bare TiN(100) versus amorphous SiO2 with 4.1 OH per nm², initial uptake of bis(cyclopentadienyl)dihydridomolybdenum after the inhibitor acetylacetone (enol) (100 Pa; a full layer wherever it stays), precursor pressure at the surface 10 Pa by transition-state theory on r2SCAN+rVV10 (no better than guessing on published processes) (remark: this method missed its lab check on sticking probabilities; first steps on ideal surfaces, not a film's selectivity; one patch of a glass that a learned potential made; the limits are for a further step that takes 1 s or no time; the slab has a lower form; this approach missed its lab check on selectivity; uptake on SiO2 may be too high; uptake on TiN(100) may be too low) -> lower limit of the base-10 logarithm of the rate of uptake on TiN(100) relative to that on SiO2 at 150 °C -60.1, lower limit of the base-10 logarithm of the rate of uptake on TiN(100) relative to that on SiO2 at 250 °C -44.8, upper limit of the base-10 logarithm of the uptake rate on TiN(100) relative to SiO2 at 150 °C -52.6, upper limit of the base-10 logarithm of the uptake rate on TiN(100) relative to SiO2 at 250 °C -42.6